Calculated properties

Formula & Space group & Case & Functional & Remark & Magnetic moment per atom [μB per atom] \\
\hline
Fe$_{4}$Al$_{3}$ & - & (001)-oriented slab, parent-cubic {100} orientation, thickness of about 10 Å, with replacement of the outermost aluminum by silicon & HISS & - & 1.58 \\
manganese disulfide (MnS$_{2}$) & P$\bar{3}$m1 & isolated sheet, layer count 2 & rVV10+SOC & - & 0.98 \\
MnAu$_{3}$ & P6$_{3}$/mmc & - & HSE06 & not the ground state & 1.15 \\
Co$_{3}$NiCu$_{2}$(11$\bar{2}$0) surface & P$\bar{6}$m2 & thickness t = 4.9 Å & HSE06 & - & 1.11 \\
FeRhNi$_{2}$ & I4/mmm & - & HSE06 & - & 1.41 \\
Mn$_{2}$GeSe$_{4}$ & I$\bar{4}$2m & - & PBEsol & not the ground state & 1.41 \\
Mo1 S7 Se1 Ti2 Zr1 & Cm & - & HSE06 & - & 0.17 \\
CaCo$_{4}$As$_{2}$(0 0 1) surface & P4$_{2}$/mnm & thickness t = 9.0 Å & r²SCAN & - & 0.99 \\
inverse Heusler Mn2CoGe & F-43m & (110) surface, 6.0 Å film & PBEsol & doubtful: the run may have ended in a false, metastable or unconverged electronic or spin state & 1.17 \\
V4Mn7NiGa4 & P-43m & - & PBEsol & doubtful & 0.34 \\
FeRh$_{2}$Al$_{8}$(0 0 1) surface & Immm & thickness t = 10.7 Å & PBEsol & not the ground state & 0.06 \\
VFe$_{2}$Pt$_{3}$ & P4/mmm & - & PBEsol & - & 1.04 \\
CoNiCu$_{2}$(11$\bar{2}$0) surface & R3m & thickness t = 7.4 Å & HSE06 & - & 0.72 \\
Mn$_{2}$Ge(10$\bar{1}$0) surface & P6$_{3}$/mmc & thickness t = 14.2 Å & LDA & - & 1.26 \\
Zr$_{2}$VSe$_{6}$ & R$\bar{3}$ & isolated sheet, layer count 2 & r2SCAN+D3(BJ) & - & 0.12 \\
Ti$_{2}$Ni(0 0 1) surface & I4/mmm & thickness t = 14.4 Å & PBEsol+SOC & - & 0.38 \\
1T-chromium ditelluride & - & isolated sheet, 1L nanosheet & rev-vdW-DF2 & - & 0.79 \\
YMnFeGe$_{2}$ & F222 & - & v2-sregTM & - & 0.68 \\
CoPt(10$\bar{1}$0) surface & P$\bar{3}$m1 & thickness t = 9.2 Å & BEEF-vdW & doubtful: the cells may differ in a second way, such as a distortion that only some of them made, so their differences needn't come from the stated change & 1.08 \\
Mn$_{4}$NiAuN$_{2}$(11$\bar{2}$0) surface & P$\bar{6}$m2 & thickness t = 4.2 Å & PBEsol & doubtful & 1.12 \\
Rh$_{8}$Ni$_{6}$SnGe & Cmmm & - & r²SCAN & doubtful & 0.62 \\
Ti2Cr2Al7Ga5 & I-42m & - & PBEsol & - & 0.21 \\
Fe$_{3}$Sn(1 1 1) surface & Pm$\bar{3}$m & thickness t = 6.5 Å & r²SCAN & - & 2.05 \\
Eu$_{2}$H$_{3}$Br & P$\bar{3}$m1 & - & PBEsol & - & 2.33 \\
TiIr2RhAl4 & R-3m & (11-20) surface, 10.7 Å film & BEEF-vdW & not the ground state & 0.05 \\
VTe$_{5}$ & Cmcm & isolated sheet, 1L nanosheet & rVV10 & - & 0.16 \\
VPtS$_{4}$ & C2/m & - & r2SCAN+D3(BJ) & - & 0.17 \\
barium cobaltite (BaCoO$_{3}$) & Cmcm & (1 0 0) surface plane, thickness t = 8.5 Å & vdW-DF-C09 & - & 0.39 \\
MnCu$_{2}$Zn$_{6}$(1 0 0) surface & C2/m & thickness t = 10.5 Å & PBEsol & not the ground state & 0.35 \\
CaMgRu$_{2}$O$_{6}$ & P312 & - & N12 & not the ground state & 0.13 \\
BaEu2NiO5 & Immm & (100) surface, 7.5 Å film & r²SCAN & - & 1.56 \\
CoPtCu$_{2}$(1 1 0) surface & P4mm & thickness t = 7.5 Å & LDA & - & 0.49 \\